Task: estimate the r2SCAN+rVV10 on r2SCAN geometries result for an additional Be atom in organosilicate glass (SiCOH) with a 25% fraction of CH2 bridging groups (charge 0, mean over cells' lowest sites) (remark: not checked against measurements; the glass is a bond-switching model).
Answer: dissolution energy relative to bulk Be 0.75 eV and insertion energy relative to an isolated Be atom -3.13 eV

Q: What does HSE06 on r2SCAN geometries give for a Ga atom (bonded to 4 O; 2.87 Å from the defect) at an O vacancy holding one H (charge -1; as H on metal; the missing O was bonded to 2 Ga and 1 Zn; nearest metals Ga at 1.6 Å, Zn at 1.7 Å, Ga at 1.9 Å, Ga at 2.9 Å and Zn at 3.4 Å) in amorphous oxide with a metal composition of In:Ga:Zn = 1:3:2 (remark: such values missed their lab check; a learned potential made the glass; it may ionize in a larger cell; metals trap two of the electrons, and in HSE06 such forms are almost never as stable as charge +1)?
A: The ⁷¹Ga quadrupole coupling constant (C_Q) is 23.0 MHz.

Q: What does LAK on r2SCAN geometries give for Cd-substituted GaP (F-43m, 3.12% Cd occupancy on the Ga site, 7.7×10²⁰ cm⁻³) (periodic array of neutral dopants, at the undoped r2SCAN lattice, no spin-orbit coupling) (remark: not checked against measurements)?
A: The energy of the L valley above the CBM (undoped) is 0.230 eV, the L-valley energy relative to the conduction band edge (doped minus undoped) is -0.016 eV, the Γ-valley energy relative to the conduction band minimum in the undoped host is 0.665 eV and the doping-induced change in the conduction valley offset EΓ − Ec is 0.023 eV.

Task: estimate the ωB97M-V/SMD//B3LYP-D4 result for the aqueous cleavage of the Si-N bond of Si(OH)2F-NHSiH3 (a cluster model of silicon nitride) by HF with H3PO4 (3 further explicit waters, etchant at 1 mol/L, its parts already together, associative path) (remark: this method missed its lab check).
Answer: ΔE_elec of the reactant complex vs. separated reactants -47.5 kJ mol⁻¹, electronic energy of the first transition state (Si-O bond formation) relative to the separated reactants -32.8 kJ mol⁻¹, Eel(INT1, adduct) − Eel(separated reactants) -69.0 kJ mol⁻¹, second-TS electronic energy referenced to the separated reactants, Si-F forms and H transfer -33.3 kJ mol⁻¹, E_elec rel. to isolated reactants (2nd intermediate, adduct) -89.7 kJ mol⁻¹ and electronic energy change from the separated reactants to transition state 3 (Si-O bond dissociation) -72.7 kJ mol⁻¹

Q: What does r2SCAN meta-GGA give for an O atom (bonded to 4 Zn; 3.97 Å from the defect) at interstitial H (charge -1; as a hydroxyl; nearest metals Zn at 2.5 Å, Zn at 2.5 Å, Zn at 2.6 Å, Zn at 2.6 Å and Zn at 2.9 Å) in amorphous GaZnO_x (Ga/Zn = 1/5) (remark: such values missed their lab check; a learned potential made the glass; it may ionize in a larger cell; metals trap two of the electrons, and in HSE06 such forms are almost never as stable as charge +1; includes a lasting rearrangement of the glass)?
A: The NQCC C_Q for ¹⁷O is 4.50 MHz and the quadrupolar asymmetry parameter ηQ is 0.30.

Q: What does CCSD(T) with a fixed core hole on r2SCAN+rVV10 geometries give for a C atom (bonded to 3 H and N; the lower in binding energy of 2 such) of gaseous N,N'-dimethylacetamidine (HMe-amd) (isolated molecule)?
A: The carbon 1s core-electron binding energy shift (ΔCEBE) from C bonded to 4 H in gaseous CH4 is 0.07 eV.

Q: What does r2SCAN on r2SCAN+rVV10 geometries give for intact adsorbed SiH2(NHtBu)2 on Mo(110) (clean surface) (coverage 0.65 per nm²) (remark: at best metastable, as a reacted form is lower)?
A: The Φ (with adsorbate) is 3.42 eV.

Q: What does r2SCAN meta-GGA give for a Ga atom (neighbours O at 1.82, 1.89 and 1.90 Å; H at 1.56 Å; nearest metal Zn at 2.83 Å; 1.56 Å from the defect) at interstitial H (charge -1; as H on metal; nearest metals Ga at 1.6 Å, Ga at 2.4 Å, Zn at 3.0 Å, Zn at 3.2 Å and Zn at 3.3 Å) in amorphous GaZnO_x (Ga/Zn = 1/2) (remark: not checked against measurements; a learned potential made the glass; usually not the lowest form at this charge; includes a lasting rearrangement of the glass; without the cell's charged background, about 0.2 eV higher per unit of positive charge; with the core hole its sign may differ)?
A: The initial-state Ga 1s core-level binding energy shift relative to the Ga average in the defect-free film is -0.09 eV and the Ga 1s BE shift (initial state only, same atom, defective minus pristine) is -0.15 eV.

Q: What does r2SCAN+rVV10 give for a C atom (in CH3Al; bonded to 3 H and Al) of reacted AlMe3 (split into CH3Al (on Pt) and 2 × CH3 (on Pt)) on Pt(111) (clean surface) (coverage 0.94 per nm²) (remark: other products may be lower)?
A: The C-H bond distance is 1.09 angstrom, the C-Al bond distance is 1.94 angstrom and the vertical offset Δz from the highest non-H atom of the pre-adsorption surface is 3.8 angstrom.

Q: What does r2SCAN+rVV10 give for polar orthorhombic (Pca21) HfO2 with Li on 6.25% of the cation sites and compensating vacancies on 4.69% of the O sites (stress-free, one quasi-random Hf30Li2O61 cell, single domain, axis 1 the long one and 3 along the polarization as counted from fluorite) (remark: not checked against measurements)?
A: The d33,f of a substrate-clamped film along the c axis is -0.96 pm/V.

Q: What does r2SCAN on HSE06 geometries give for the Nb_{Hf}–O_{i} center in monoclinic HfO2 (charge 0, spin 1/2, about C1 symmetry, nucleus: Nb with 7 O at 1.93 to 2.33 Å, part of the defect, 3.66 Å from the atom with the most spin) (remark: not checked against measurements; this charge is never the stable one)?
A: The ⁹³Nb quadrupolar coupling constant (CQ) is -74.2 MHz.

Task: estimate the r2SCAN on r2SCAN+rVV10 geometries result for an N atom (in C4H13N2Si; bonded to 2 C and Si) of the adsorbed product of the step O-H* + SiH(NMe2)3 → O-SiH(NMe2)2* + HNMe2 on germanium (100) surface (2×1) whose dimers each carry one hydrogen atom and one OH group, with all the groups on the same side of the row (coverage 0.78 per nm²) (remark: the product may have lower forms).
Answer: Q_Bader of N (ground state) -1.57 e, Bader charge on N in the core-hole state, including the charge of the hole -1.34 e and Bader electron gain ΔN of the adsorbate in response to core ionization (overestimates the transferred charge) 0.13